Computed values

| Formula | Symmetry | Case | Theory | Remark | Result |
|---|---|---|---|---|---|
| Ti3MoCo2 | P4/mmm | (101) surface, 8.6 Å film | r2SCAN meta-GGA | - | density of states within about 0.2 eV of the Fermi level 0.998 states/eV per atom |
| Ba₃Ge₄Pd₂ | C2/m, #12 | (110) surface plane, 4.0 Å film | DFT (PBEsol) | - | density of states within about 0.2 eV of the Fermi level 0.326 states/eV per atom |
| ZnInSn | F-43m | (110) surface, 4.6 Å film | HSE06 hybrid DFT | doubtful | density of states within about 0.2 eV of the Fermi level 0.459 states/eV per atom |
| Ga₂S₄Sb | I4/m, #87 | (100) surface plane, 3.6 Å film | rev-vdW-DF2 | - | density of states within about 0.2 eV of the Fermi level 0.733 states/eV per atom |
| Sr3Ca4Zn | P4/mmm | (110) surface, 13.7 Å film | HSE06 hybrid DFT | - | density of states within about 0.2 eV of the Fermi level 0.887 states/eV per atom |
| CaIrO₃ | R3̄, #148 | (0001) surface plane, 19.4 Å film | DFT (PBEsol) | - | density of states within about 0.2 eV of the Fermi level 0.544 states/eV per atom; spin polarisation near the Fermi level -47.93 %; largest spin moment on one atom 0.517 μB |
| RuSiY | Pnma, #62 | (010) surface plane, 8.6 Å film | DFT (PBEsol) | - | density of states within about 0.2 eV of the Fermi level 0.712 states/eV per atom |
| AuHf₂Rh₂ | P4/mbm, #127 | - | r2SCAN meta-GGA | doubtful | density of states within about 0.2 eV of the Fermi level 0.725 states/eV per atom |
| Au₃Sc | Pmmn, #59 | (100) surface plane, 7.2 Å film | HSE06 hybrid DFT | - | density of states within about 0.2 eV of the Fermi level 0.262 states/eV per atom |
| CaRhCoP2 | I-4m2 | (100) surface, 7.8 Å film | r2SCAN meta-GGA | - | density of states within about 0.2 eV of the Fermi level 0.427 states/eV per atom; largest spin moment on one atom 0.002 μB |
| Ag₄ScTi | P4/mmm, #123 | (110) surface plane, 9.7 Å film | HSE12 | - | density of states within about 0.2 eV of the Fermi level 0.312 states/eV per atom; spin polarisation near the Fermi level -32.76 %; largest spin moment on one atom 1.628 μB |
| RhCo | P4/mmm | - | DFT (PBEsol) | - | density of states within about 0.2 eV of the Fermi level 1.623 states/eV per atom; mean Fermi velocity 3.445 10⁵ m/s; spin polarisation near the Fermi level -0.74 %; shear modulus (Hill average) 137.6 GPa; Young's modulus (Hill average) 344.6 GPa; elastic constant C11 454.9 GPa |
| Ag₄MgPd₅ | P4/mmm, #123 | (110) surface plane, 8.9 Å film | vdW-DF-C09 | - | density of states within about 0.2 eV of the Fermi level 0.344 states/eV per atom |
| Zr4CoGa | P4/mcc | (101) surface, 8.3 Å film | vdW-DF3-opt1 | - | density of states within about 0.2 eV of the Fermi level 1.298 states/eV per atom |
| Au₂Sn | I4/mmm, #139 | (101) surface plane, 6.8 Å film | HSE06 hybrid DFT | - | density of states within about 0.2 eV of the Fermi level 0.296 states/eV per atom |
| HfNiSc | Pnma, #62 | (001) surface plane, 11.4 Å film | DFT (PBEsol) | - | density of states within about 0.2 eV of the Fermi level 0.993 states/eV per atom |